{"formula": "initially clean Si(100)-p(2×2) buckled-dimer surface with F at a coverage of 13.5 × 10¹⁴ cm⁻²", "case": "one impact of a neutral 15 eV Ar atom, polar angle 0°, aim offset 0.1 Å from the middle of the largest open gap between the top atoms, incoming line 1.44 Å from F (0.5 Å below top) and 0.89 Å from Si (3.5 Å below top), 0 K substrate, depths below the host's highest atom, negative above it", "xc": "r2SCAN molecular dynamics", "remark": "one trajectory, not a mean", "E_kin,slab(t = 1.3 fs) [eV]": 0.00, "E_kin,slab(t = 8.9 fs) [eV]": 0.00, "E_kin,slab(t = 16.6 fs) [eV]": 0.00, "E_kin,slab(t = 24.3 fs) [eV]": 0.06, "E_kin,slab(t = 32.6 fs) [eV]": 0.97, "E_kin,slab(t = 41.7 fs) [eV]": 2.69}